Computed values

At the HSE level, the (110) surface of VMo$_3$ intermetallic in Fm$\bar{3}$m (4.4 Å thick film) (remark: doubtful: it includes the strain energy of another functional's geometry) shows a surface energy γ of 3.2 J/m².

According to r²SCAN, Cd$_\text{Mn}$ in cesium manganese fluoride Cs$_2$MnF$_5$ in P4/mmm (substitution level 1/4) (remark: not the ground state) has a lattice parameter along the a axis of 6.518 Å, a cell length c of 4.169 Å, a mean dopant–neighbour distance over the 4 closest atoms of 2.198 Å and a ΔV$_{atom}$/V$_{atom}$ of 2.179 %.